Computed values

With LAK on r²SCAN geometries, we obtain for an In atom (bonded to 5 O at 2.07 to 2.20 Å) in amorphous In-Ga-Zn oxide (In:Ga:Zn = 4:2:3) (defect-free, quenched sample 2) (remark: such values missed their lab check, which had only other elements; a learned potential made the glass) a ¹¹⁵In nuclear quadrupole coupling constant (C_Q) of -169 MHz.
With rev-vdW-DF2, we obtain for the F-transfer step from adsorbed PF$_{2}$ to the Rh(211) surface, PF$_{2}$* → PF* + F* (remark: this method missed its lab check) an E$_{TS}$ − E$_{IS}$, with the adsorbed reactant as initial state of 0.39 eV.
Calculations on gaseous MoCl4Br⁻ (triplet, anion of: bromotetrachloromolybdenum) with ωB97X-D3(BJ) yield a maximum Hirshfeld spin population on a single Cl atom of 0.11 and a Hirshfeld spin population ρ$_{spin}$(Br) of 0.10.
With r²SCAN, we obtain for lanthanum substituted for hafnium in a stack of orthorhombic Hf$_{0.5}$Zr$_{0.5}$O$_{2}$ sandwiched between TiN(111) electrodes with 5.6 extra oxygen atoms per square nanometer (interface 1, 2.8 Å from the electrode's outermost plane, site with 7 O neighbours, 6.3×10¹³ per cm²) (remark: one site in one model; the oxide holds a little charge at the Fermi level; only its sign was checked against measurements) an electron barrier shift (positive for an increase in effective work function) of 0.10 eV.
Calculations on the He–Cl pair (neutral atoms, isolated) (lowest-energy state found, zero impact parameter, as a function of c.m. collision energy) with scalar-relativistic PBE0 (remark: not checked against measurements) yield a minimum internuclear distance at a collision energy of 1000 eV of 0.1831 angstrom and a minimum internuclear distance at a collision energy of 3000 eV of 0.0928 angstrom.
Calculations on gaseous NbCl5(PH3) with PBE0-D3(BJ) yield a shortest Nb-Cl distance, centre to ligand of 2.268 angstrom, a longest center-to-ligand Nb-Cl distance of 2.326 angstrom, a distance from the central Nb to the ligand P atom of 2.704 angstrom, an intrinsic atomic orbital charge on the central Nb of 1.22 e and a Q$_{Bader}$ of the central Nb of 2.42 e.
With HSE06 on r²SCAN geometries, we obtain for a Zn atom (bonded to 4 O; to 5 O without the defect; 2.74 Å from the defect) at interstitial H (charge -1; as H on metal; nearest metals Zn at 1.7 Å, Zn at 1.8 Å, In at 2.7 Å, Zn at 2.7 Å and Zn at 2.9 Å) in amorphous InZnO_x (In/Zn = 1/3) (remark: such values missed their lab check; a learned potential made the glass; usually not the lowest form at this charge; the sign means little, as η is near 1) a C_Q(⁶⁷Zn) of 26.6 MHz.
With ωB97X-D3(BJ), we obtain for gaseous Ga(iPr)3⁺ (doublet, cation of: triisopropylgallium) a distance from the Ga centre to the nearest ligand C atom of 1.953 angstrom, a longest center-to-ligand Ga–C distance of 2.276 angstrom, a smallest angle between two Ga–C bonds at the same Ga atom of 104 degrees and a θ$_{max}$(C–Ga–C) of 150 degrees.
Calculations on polar Pca2₁ Hf$_{0.5}$Zr$_{0.5}$O$_{2}$ containing Be on 3.12% of cation sites together with compensating O-site vacancies on 1.56% of O sites (no applied stress, one quasirandom Zr$_{16}$Hf$_{15}$BeO$_{63}$ supercell, single-domain homogeneous reversal, Pbcm-mediated, O crossing from one side of the cation planes to the other) with GGA-PBEsol (remark: the same calculation in r2SCAN+rVV10 missed its lab check; real films switch at far lower fields) yield an E$_{c}$,int from the path's maximum slope, forward direction of 15.0 MV/cm and a theoretical intrinsic coercivity from the steepest slope of the polarization-reversal path, backward of 15.1 MV/cm.
Calculations on H2 adsorbed on amorphous SiO$_{2}$ with 4.1 OH per nm² plus the O-WF$_{5}$* groups left by O-H* + WF$_{6}$ → O-WF$_{5}$* + HF (slab cell with a surface area of 1.45 nm²) with ωB97M-V//r²SCAN+rVV10 (remark: not checked against measurements; one patch of a glass that a learned potential made; the reference surface relaxed to a lower form; the slab has a lower form) yield an E$_{ads}$ of the molecule (negative = bound) of -0.06 eV.
Calculations on the etch step (*N)2(*NH)Sn(NH2) + HCl(g) → (*N)2(*NH)SnCl + NH3(g) (HCl replacing NH2; Sn in place of the reacting Si atom) on β-Si$_{3}$N$_{4}$(0001) surface with 6.0 NH$_{2}$ groups and 6.0 NH groups per nm² (1.50 nm² slab model) with r²SCAN+rVV10 (remark: the saddle covers only a later part of the step; so low a frequency is only rough) yield a TS imaginary frequency (lower bound) of 93 cm^-1.
With r²SCAN + a Boltzmann size-effect model, we obtain for cubic Laves phase Al$_{2}$La (space group Fd$\bar{3}$m, no. 227) (single-crystalline, (001) top surface, I ∥ [110], specularity parameter p = 0 at all surfaces) (remark: not checked against measurements; its bulk resistivity comes from a calculation that missed its lab check) a resistivity of a 5 nm wide square wire at 295 K of 83.9 μΩ-cm, a resistivity of a 10 nm wide square wire at 295 K of 67.1 μΩ-cm and a resistivity of a 20 nm wide square wire at 295 K of 58.9 μΩ-cm.